Calculated properties

4H-SiC in No. 186, complex formed by F on the C site and Ti on the Si site, 4H polytype, charge +1, on the C site with 4 Si at 1.88 to 1.90 Å and the Si site with 4 C at 1.88 to 1.89 Å, atom: Ti with 3 C at 1.98 to 2.20 Å and 1 F at 2.14 Å, part of the defect | r2SCAN | ground-state Bader charge of Ti 1.68 e
hydroxyl-covered anatase TiO2(001) with a terminal OH density of 4.7 × 10¹⁴ cm⁻², surface Ti atom (bonded to 6 O; 1.5 Å below the adsorbate-free surface's top heavy atom; one of 2 alike) beside intact adsorbed HfBr4, surface coverage 0.78 nm⁻² | r2SCAN on r2SCAN+rVV10 geometries (remark: the real surface's full reconstruction is left out; less sure, as electrons probably drifted into a level that the hole pulls down) | Bader atomic charge q(Ti) in the core-hole final state, hole charge counted 2.13 e